Calculated properties

single cobalt adatom on Ru(0001) whose surface layer is a quarter In | DFT-PBEsol (remark: the added element's arrangement is assumed) | d_min(adatom–Ru) at the saddle point of the lowest-energy hopping path: 2.17 Å | adatom height at the transition state of the easiest hop, relative to the clean surface's outermost atom: 1.31 Å | Bader charge at the saddle point for the most favorable hop: 0.08 e | absolute value of the Hirshfeld-projected spin moment on the adatom, easiest-hop TS: 1.69 Bohr magnetons